1. TlPHSe3 (C2/m): r²SCAN+rVV10 electron effective mass for density of states calculations 0.41 m₀, conduction band effective density of states Nc at room temperature 6.5e+18 cm⁻³, energy separation to the next conduction band 0.22 eV, hole effective mass 0.94 m₀, mh* (DOS) 1.4 m₀, 300 K effective density of valence-band states NV 3.9e+19 cm⁻³
2. Hf4InAlC2 (P-6m2): DFT-r2SCAN n(Al 3p) per atom summed over filled states 2.2, Al 3p-band center vs. EF (occupied states) -2.23 eV, n(C 2p) per atom summed over filled states 3.3, C 2p-band center vs. EF (occupied states) -3.55 eV
3. KCu2VS4 (Ama2): r²SCAN shifted to the HSE06 gap refractive index for 589 nm light polarised parallel to the a-axis 2.79, refractive index nb at 589 nm 2.80, c-axis refractive index at 589 nm 3.00
4. CoIr2Zn (R3m, no. 160), iridium-193 Mössbauer spectra: DFT-r2SCAN ⟨δ⟩ relative to Ir metal 0.22 mm/s